Within G0W0@ωB97X-D3(BJ)//ωB97X-D3(BJ), gaseous GeCl(NH2)2 (name: diamidochlorogermanium) (remark: not checked against measurements) is found to have a binding energy of occupied level 13, counted from the highest, with levels of like energy grouped of 17.1 eV, a binding energy of occupied level 14, counted from the highest, with levels of like energy grouped of 17.5 eV, a binding energy of occupied level 15, counted from the highest, with levels of like energy grouped of 17.9 eV, a binding energy of occupied level 16, counted from the highest, with levels of like energy grouped of 24.5 eV, a binding energy of occupied level 17, counted from the highest, with levels of like energy grouped of 26.6 eV and a binding energy of occupied level 18, counted from the highest, with levels of like energy grouped of 27.2 eV. Within G0W0@ωB97X-D3(BJ)//ωB97X-D3(BJ), gaseous MoCl4(PMe3) (name: tetrachloro(trimethylphosphine)molybdenum) (remark: not checked against measurements) is found to have a binding energy of occupied level 13, counted from the highest, with levels of like energy grouped of 14.6 eV, a binding energy of occupied level 14, counted from the highest, with levels of like energy grouped of 15.1 eV, a binding energy of occupied level 15, counted from the highest, with levels of like energy grouped of 15.8 eV, a binding energy of occupied level 16, counted from the highest, with levels of like energy grouped of 16.2 eV, a binding energy of occupied level 17, counted from the highest, with levels of like energy grouped of 18.8 eV and a binding energy of occupied level 18, counted from the highest, with levels of like energy grouped of 23.4 eV. Within G0W0@ωB97X-D3(BJ)//ωB97X-D3(BJ), gaseous CuCl(C2Me2) (name: (2-butyne)chlorocopper) (remark: not checked against measurements) is found to have a binding energy of occupied level 13, counted from the highest, with levels of like energy grouped of 16.2 eV, a binding energy of occupied level 14, counted from the highest, with levels of like energy grouped of 17.4 eV, a binding energy of occupied level 15, counted from the highest, with levels of like energy grouped of 22.7 eV, a binding energy of occupied level 16, counted from the highest, with levels of like energy grouped of 23.3 eV, a binding energy of occupied level 17, counted from the highest, with levels of like energy grouped of 25.0 eV and a binding energy of occupied level 18, counted from the highest, with levels of like energy grouped of 26.5 eV. gaseous RhBr4 (name: rhodium tetrabromide) was studied in G0W0@ωB97X-D3(BJ)//ωB97X-D3(BJ) (remark: not checked against measurements), where its binding energy of occupied level 13, counted from the highest, with levels of like energy grouped equals 13.2 eV, its binding energy of occupied level 14, counted from the highest, with levels of like energy grouped equals 13.5 eV, its binding energy of occupied level 15, counted from the highest, with levels of like energy grouped equals 13.5 eV, its binding energy of occupied level 16, counted from the highest, with levels of like energy grouped equals 13.6 eV, its binding energy of occupied level 17, counted from the highest, with levels of like energy grouped equals 13.7 eV and its binding energy of occupied level 18, counted from the highest, with levels of like energy grouped equals 14.0 eV.